compound	system	method	Bader charge of the Sn atom (in the ninth atomic layer) [e]
H-terminated diamond(001)-(2×1)	neutral Sn atom on C's site, surface supercell of 1.01 nm²	r2SCAN+rVV10	1.77